Simulation summary

Formula & Symmetry & Method & B0 [GPa] \\
\hline
TiWTa2 & #216 & DFT (r2SCAN) & 202 \\
AlAuS2 & #15 & DFT (PBEsol) & 84 \\
AuPtRhLu & #47 & HISS & 174 \\
AlAg4Ti & #65 & MACE-MPA-0 (machine-learned potential) & 97 \\